Simulation summary

Calculations on platinum replacing gallium in AsGa (charge +1, spin 1, about Cs symmetry, nucleus: As with 1 Pt at 2.44 Å and 3 Ga at 2.47 to 2.48 Å, 2.44 Å from the atom with the most spin) with PBEsol on HSE06 geometries (remark: the ground state is unsure; sensitive to the k-mesh; the isotropic part lacks core polarization; in a test radical the isotropic part was over 25% off the all-electron value) yield a ⁷⁵As isotropic hyperfine coupling constant a_iso of 92.1 MHz and an axial hyperfine interaction parameter b for ⁷⁵As (where A∥ = a + 2b) of 28.8 MHz.
Calculations on As on N's site next to P on N's site in wurtzite GaN (space group P63mc) (charge +1, spin 1/2, about C1 symmetry, nucleus: As with 4 Ga at 2.29 to 2.35 Å, part of the defect and with the most spin) with DD-PBE0 on HSE06 geometries (remark: the isotropic part lacks core polarization) yield a ⁷⁵As isotropic hyperfine coupling constant a_iso of 100 MHz and an axial hyperfine interaction parameter b for ⁷⁵As (where A∥ = a + 2b) of 126 MHz.